formula & case & method & remark & solute binding energy relative to a substitutional site in bulk Ru, negative if bound [eV] \\
\hline
zinc impurity at the (10-12)[1-210] symmetric tilt boundary in hexagonal close-packed ruthenium & substitutional at a Ru site 3.4 Å from the GB plane, one solute per 0.69 nm² & r2SCAN & this method missed its lab check & -0.22 \\